reaction SiHF2-SiH3 + F⁻ (Si-Si cleavage, aqueous, Si cluster model), 1 M etchant, 3 more waters treated explicitly, associative channel, distinct from the lowest-lying path found by ωB97M-V/C-PCM//B3LYP-D4 (remark: this method missed its lab check) => Gibbs free energy barrier at 25 °C (largest rise from the reactants or any preceding minimum) 73.8 kJ mol⁻¹
Si-O cleavage by aqueous HF/CH3COOH in a Si(OH)2F-OSi(OH)3 cluster representing SiO2, associative mechanism, 3 additional explicit waters, preformed etchant complex at 1 mol/L by ωB97M-V/C-PCM//B3LYP-D4 (remark: this method missed its lab check) => Gibbs free energy barrier at 25 °C (largest rise from the reactants or any preceding minimum) 38.6 kJ mol⁻¹, log10 k (Eyring, per bond, k in s⁻¹, 25 °C, 1 M preassociated etchant) 6.0